First-principles data

When a complex of nitrogen on the arsenic site and tin on the gallium site in gallium arsenide (charge 0, spin 1/2, about C3v symmetry, nucleus: As with 4 Ga at 2.46 Å, 8.27 Å from the atom with the most spin, mean of 3 alike) is calculated with HSE06, the arsenic-75 quadrupolar coupling constant CQ is 3.17 MHz, the η_EFG is 0.57, the ∫(ρ↑ − ρ↓) dV over the atom's Voronoi cell is 0.016 electrons, the s-orbital spin population in the atom's PAW sphere is 0.003 electrons and the p contribution to the site's PAW-sphere spin magnetisation is 0.007 electrons.